Simulation summary

formula & symmetry & system & functional & remark & mean electron mass [electron masses] & experiment \\
\hline
half-Heusler HfPtGe & - & - & GGA-PBEsol & - & 0.99 & - \\
SnGe$_2$SiO$_8$ & Pmmm, #47 & - & PBE+D3(BJ) & - & 0.22 & - \\
ordered Ge$_{0.375}$Si$_{0.625}$ & Cm, #8 & -0.75% uniaxial strain along [100] & GGA-PBEsol & doubtful & 0.26 & - \\
La$_2$ScInO$_6$ & P2$_1$/c, #14 & +2.4% biaxial strain in the (001) plane & vdW-DF-C09 & - & 0.58 & - \\
BaSrZr$_2$O$_6$ & Amm2, #38 & - & PW91 & - & 0.58 & - \\
CdZn$_5$S$_6$ & P3m1, #156 & +3% biaxial strain in the (0001) plane & GGA-PBE & - & 0.15 & - \\
MnI$_2$ & - & 2D slab, +2% uniaxial strain along a shortest lattice vector & MS2 & doubtful & 0.96 & - \\
SrAl2TiO6 & P4/mmm & on the lattice of SrAl2HfO6 & revTPSS & - & 0.88 & - \\
SrCaTi2O6 & I-42m & - & r²SCAN & doubtful & 0.85 & - \\
Cd3HgS4 & P3m1 & -1% uniaxial strain along [11-20] & r²SCAN & - & 0.11 & - \\
Pb$_2$TiSnO$_6$ & Pmm2, #25 & +0.75% biaxial strain in the (100) plane & revPBE & - & 0.58 & - \\
GeBi$_2$Te$_4$ & - & 2D slab & rev-vdW-DF2 & - & 0.11 & - \\
TaSbO$_5$ & I4mm, #107 & - & GGA-PBE & - & 0.95 & - \\
GeSiO4 & C2 & at 4 GPa & GGA-PBEsol & - & 0.53 & - \\
W$_2$MoO$_9$ & Cmmm, #65 & -3% biaxial strain in the (010) plane & GGA-PBEsol & doubtful: the gap is so narrow that the bands may be inverted & 0.22 & - \\
Mg$_2$ZnO$_3$ & I4/mmm, #139 & +1.6% biaxial strain in the (001) plane, other dimensions held & GLLB-SC & - & 0.35 & - \\
AlBN$_2$ & R3m, #160 & -1% biaxial strain in the (0001) plane & r²SCAN & - & 0.42 & - \\
chalcopyrite CuBS$_2$ & - & +1.2% biaxial strain in the (001) plane & GGA-PBEsol & - & 0.43 & - \\
cassiterite (SnO$_2$) & - & - & GGA-PBEsol & - & 0.18 & electron mass = 0.3 m_e (density-of-states) \\
Al8P3As5 & Pm & - & GGA-PBEsol & - & 0.31 & - \\
InGa3N4 & Cm & +1% biaxial strain in the (100) plane & GGA-PBE & - & 0.10 & - \\
ordered In$_{1.5}$Al$_{0.5}$O$_3$ & R3, #146 & - & GGA-PBE & - & 0.20 & - \\
HfSnSSe$_3$ & P3m1, #156 & +1% biaxial strain in the (0001) plane & LDA & - & 0.39 & - \\
KYHf$_2$O$_6$ & Fm$\bar{3}$m, #225 & on the lattice of KLaHf2O6 & r²SCAN & - & 0.57 & - \\
YSc$_2$InN$_4$ & P2/m, #10 & +1% uniaxial strain along [001], other dimensions held & GGA-PBE & - & 0.29 & - \\
SrMgTe$_4$ & P2$_1$/c, #14 & - & GGA-PBE & doubtful & 0.53 & - \\
YScGaN$_3$ & I4mm, #107 & - & GGA-PBE & - & 0.17 & - \\
La$_2$ScAlO$_6$ & P4/mmm, #123 & - & GGA-PBE & - & 0.59 & - \\
CaCd$_2$P$_2$ & P$\bar{3}$m1, #164 & - & GGA-PBEsol & - & 0.11 & - \\
CdZnNbVO7 & P1 & -3% biaxial strain in the (001) plane & r²SCAN+rVV10 & - & 2.11 & - \\
GaAl2BN4 & Pm & - & GGA-PBE & - & 0.33 & - \\
YInN$_2$ & Cm, #8 & +3.6% biaxial strain in the (010) plane & GGA-PBEsol & - & 0.14 & - \\